First-principles data

| Compound | Theory | VBO (Rb₂PbCl₆ relative to Cu₂O) [eV] | CBO (Rb₂PbCl₆ relative to Cu₂O) [eV] |
|---|---|---|---|
| cuprous oxide (110) [Pn-3m] with a rubidium hexachloroplumbate (110) [Fm-3m] overlayer | r²SCAN+rVV10 with HSE06 band edges | -1.40 | -1.08 |